Simulation summary

With RPBE ΔSCF on r²SCAN+rVV10 geometries, we obtain for an F atom (bonded to C) of intact adsorbed CF on Ru(0001) (clean surface) (coverage 0.99 per nm²) (remark: not checked against measurements) a core-level F 1s binding-energy shift (relative to F bonded to H in gaseous HF, after adding the adsorbate-free surface's work function) of -4.00 eV. Calculations on hydrogen interstitial in a-Ga2O3 (Fermi level at the conduction band minimum, against ½H2) with HSE06 (relaxed in HSE06) (remark: a learned potential made the glass; not checked against measurements) yield a standard deviation over samples of the formation energy at the most stable site (charge +1) of 0.15 eV and a standard deviation over samples of the formation energy at the most stable site (charge -1, counting only the hydride at -1) of 0.25 eV. Calculations on Ge-substituted Pca2₁ Hf0.25Zr0.75O2, 3.12% of cation sites (stress-free, one quasi-random Zr24Hf7GeO64 cell) with PBEsol (remark: not checked against measurements) yield a Hill bulk modulus of 202 GPa and a Hill shear modulus of 100 GPa. Calculations on gaseous SnCl2 with PBE0-D3(BJ) yield a dipole moment of 3.18 D, a HOMO energy of -8.05 eV, a calculated HOMO-LUMO gap of 4.89 eV, a zero-point energy of 4.9 kJ/mol, a standard entropy at 298 K of 305 J/(mol K) and a harmonic wavenumber of the strongest infrared band of 339 cm-1. Calculations on the reaction [C4H12NSi]* + Hf(NMe2)4 → NMe2* + [C4H12NSi]Hf(NMe2)3* (Hf(NMe2)4 = tetrakis(dimethylamido)hafnium) at a full inhibitor layer of bis(dimethylamino)dimethylsilane (bound by SiMe2(NMe2)2 → SiC4H12N* + C2H6N*; 1.1 per nm²) on bare TiN(100) surface (1.78 nm² cell, gas at 10 Pa) with transition-state theory on rev-vdW-DF2//r²SCAN+rVV10 (remark: not checked against measurements; a higher saddle may lie on the way; an unconfirmed saddle; other bonds change too; the product can fall back, so it assumes a further step that takes 1 s; with estimated vibrations) yield a log10 of the net rate per site in s⁻¹, ignoring competing reactions (150 °C) of -32.8, a log10 of the net rate per site in s⁻¹, ignoring competing reactions (250 °C) of -30.5 and a log10 of the net rate per site in s⁻¹, ignoring competing reactions (350 °C) of -28.9. Calculations on the reaction SiH2* → SiH* + H* (decomposition of an adsorbed fragment; the group's H moves to a surface Ge atom that is bonded to its site) bridging neighbouring atoms of two dimers in one row (Ge and Ge) on otherwise clean Ge(001)-2×1 with an in-plane strain of +1.5% (2.64 nm² cell) with r²SCAN+rVV10 yield a zero-point correction to the activation barrier of -0.09 eV. With HSE06 on r²SCAN geometries, we obtain for a Zn atom (bonded to 4 O; 2.91 Å from the defect) at an O vacancy holding one H (charge -1; as H on metal; the missing O was bonded to 1 Ga and 2 Zn; nearest metals Zn at 1.6 Å, Zn at 1.9 Å, Ga at 2.0 Å, Zn at 2.9 Å and Ga at 3.3 Å) in amorphous multicomponent oxide with In, Ga and Zn cations in a mole ratio of 1:1:2 (remark: such values missed their lab check; a learned potential made the glass; it may ionize in a larger cell; metals trap two of the electrons, and in HSE06 such forms are almost never as stable as charge +1) a quadrupole coupling C_Q of ⁶⁷Zn of -27.8 MHz. With CCSD(T)//ωB97X-D3(BJ), we obtain for the removal of CHF2 from gaseous CF3CHFCHF2 to leave CF3CHF (parent molecule: 1,1,1,2,3,3-hexafluoropropane) (remark: not checked against measurements) a bond dissociation energy at 0 K of 3.95 eV. With r²SCAN+SOC + Boltzmann transport with a constant mean free path, we obtain for rock-salt LuTe (r2SCAN structure) (remark: not checked against measurements; without dispersion, so weakly bound layers or chains may lie too far apart; the lattice has imaginary phonons at 295 K in one or more functionals) a transverse orbital magnetoresistance Δρ/ρ (averaged over three axes, with field times mean free path at 100 T nm) of 0.54 %, a transverse orbital magnetoresistance Δρ/ρ (averaged over three axes, with field times mean free path at 1000 T nm) of 13 %, a longitudinal orbital magnetoresistance Δρ/ρ (averaged over three axes, with field times mean free path at 100 T nm) of 0.093 % and a longitudinal orbital magnetoresistance Δρ/ρ (averaged over three axes, with field times mean free path at 1000 T nm) of 1.2 %. With ωB97X-D3(BJ), we obtain for gaseous Fe(CO)3(NCMe)⁺ (quartet, cation of: (acetonitrile)tricarbonyliron) (remark: a ground state's spin is unsure) a Fe-C distance (center to ligand) of 2.011 Å, a Fe-N distance of 2.031 Å, a C-Fe-C angle of 109 degrees and a C-Fe-N angle of 110 degrees. With rev-vdW-DF2//r²SCAN+rVV10, we obtain for the reaction HI(g) → I(surface) + 1/2 H2(g) on initially bare Al(111), after adsorbing 7.3 I per nm² (0.83 nm² cell) (remark: r2SCAN+rVV10 missed its lab check; a rebuilt layer, which a real surface needn't reach) a mean reaction energy (from zero up to this coverage) of -1.31 eV. Calculations on an O atom (bonded to 3 Al at 1.73 to 1.84 Å; 1.4 Å from the defect's centre; 3.6 Å into the amorphous Al2O3 from the interface at the Ga face (0001) of GaN) at an O vacancy (charge +2; 2.7 Å into the amorphous Al2O3 from the interface at the Ga face (0001) of GaN) in a stack of Al2O3/GaN(0001) with r²SCAN ΔSCF on HSE06 geometries (remark: atoms' shifts narrowly missed their lab check; one small model of the interface; the glass has partly ordered; includes a wider rearrangement of the stack; atoms move off their sites) yield a core-level O 1s binding-energy shift (relative to the mean line inside the amorphous Al2O3 without the defect) of 0.78 eV.